When an unsupported nanowire of diameter 1.06 nm with its axis along [001], made of Al3Ti (I4/mmm, No. 139) (D0_22, 48-atom repeat unit (Al36Ti12), T = 300 K, axial transport) is calculated with RPBE on rescaled r²SCAN geometries (remark: not checked against measurements; partly reconstructed from the ideal cut; functionals differ widely on its moments), the ballistic conductance is 3.45 G₀, the ballistic conductance per unit cross-sectional area is 0.297 ×10¹⁵ S/m², the ballistic conductance per unit area relative to bulk is 0.607, the conductivity ratio σ/σ_bulk assuming equal, constant relaxation times is 0.450 and the majority-spin fraction of the ballistic conductance is 48 %.